Computed values

the reactant complex of the gas-phase abstraction Ir(EtCp)(cod) + CH3 → Ir(cyclo[CH2CH2CHCHCH2CHCHCH])(EtCp) + CH4, doublet; cod: 1,5-cyclooctadiene by r2SCAN-D4//ωB97X-D3(BJ) (remark: not checked against measurements) => H − H(separated reactants) at 298 K -5.3 kJ mol⁻¹
Ta-on-W substitutional defect in suspended monolayer 2H-WSe₂ subjected to 2% equibiaxial tension by r2SCAN+rVV10 + spin-orbit coupling (remark: a carrier spreads over the cell; such values missed their lab check) => (0/−1) thermodynamic transition level above the valence band edge 0.38 eV, (0/−1) thermodynamic transition level below the conduction band edge 0.79 eV, (0/-1) charge transition level relative to the vacuum level -4.79 eV
Si vacancy near the interface of pseudomorphic Si₀.₅Ge₀.₅ on Si(001), 0.7 Å deep in Si₀.₅Ge₀.₅ from interface 1, site coordinated by 2 Ge and 2 Si by hybrid DFT (HSE06) (remark: one site in one model; this method missed its lab check) => 0/-1 CTL relative to the Si₀.₅Ge₀.₅ VBM 0.27 eV, E_CBM(Si₀.₅Ge₀.₅) − ε(0/-1) 0.46 eV, thermodynamic transition level ε(0/-1) relative to the Si valence band maximum 0.79 eV, E_c − E(0/-1), Si 0.34 eV, -1/-2 CTL relative to the Si₀.₅Ge₀.₅ VBM 0.55 eV, E_CBM(Si₀.₅Ge₀.₅) − ε(-1/-2) 0.19 eV
α-cristobalite SiO₂(101) with single silanols (one OH per surface Si) at 4.9 per nm², reaction Hf-O-H* + SiMe3(NMe2) → Hf-O-SiMe3* + HNMe2 (next cycle's ligand exchange; following O-H* + HfCl4 → O-HfCl3* + HCl and then O-HfCl3* + H2O → O-HfCl2(OH)* + HCl and then O-HfCl2(OH)* + H2O → O-HfCl(OH)2* + HCl and then O-HfCl(OH)2* + H2O → O-Hf(OH)3* + HCl; the grafted Hf is bonded to one O and one OH of the surface), surface cell area 1.63 nm² by r2SCAN+rVV10 => d(H–N) at the TS (bond formed) 1.04 Å, d(Si–O) at the TS (bond formed) 2.40 Å, TS bond length of the O–H bond that is cleaved 1.76 Å, TS bond length of the Si–N bond that is cleaved 1.89 Å, lower bound on ν_imag at the transition state 82 cm-1